Simulation summary

* monoclinic ordered Ta0.3Nb0.7 (space group C2/m, No. 12), -0.5% biaxial strain in the (010) plane: HSE06 density of states within about 0.2 eV of the Fermi level 1.186 states/eV per atom
* rhombohedral SnB2VO6 (space group R-3, No. 148): PBEsol volume 10.7 Å³/atom
* tetragonal Ir8Li3ZnGe4 (iridium lithium zinc germanide) (space group I4/mmm, No. 139): HSE06 density of states within about 0.4 eV of the Fermi level 0.167 states/eV per atom
* rhombohedral Zr5Al2C2N (space group R-3m, No. 166): PBEsol volume 15.9 Å³/atom
* rhombohedral Pd2NiSb4 (palladium nickel antimonide) (space group R-3m, No. 166): r2SCAN volume 21.1 Å³/atom
* orthorhombic Pd5In2 intermetallic (space group Cccm, No. 66): r²SCAN-L density of states within about 0.4 eV of the Fermi level 0.361 states/eV per atom
* cubic Ti3HfO (titanium hafnium oxide) (space group Pm-3m, No. 221): r²SCAN+rVV10 formation energy -1.18 eV/atom
* monoclinic Sc6TeS4 (space group C2/m, No. 12): HSE06 density of states within about 0.4 eV of the Fermi level 0.434 states/eV per atom
* Ti3Nb3Au2 (space group R32): r2SCAN density 9.934 g/cm³, mean distance to the nearest neighbour 2.638 Å, lattice constant a 7.260 Å, lattice constant c 8.968 Å, mean distance from the Au site to its 12 nearest neighbours 2.879 Å
* tetragonal Pb2SnZnTe4 (lead tin zinc telluride) (space group P4/mmm, No. 123), at 2 GPa: TPSS calculated band gap 0.00 eV
* rhombohedral CsInBr3 (cesium indium bromide) (space group R-3, No. 148): LDA (remark: doubtful: it includes the strain energy of another functional's geometry) formation energy -1.48 eV/atom
* tetragonal Ba2CuNi3P8 (barium copper nickel phosphide) (space group P-4m2, No. 115): PBEsol density of states within about 0.4 eV of the Fermi level 0.317 states/eV per atom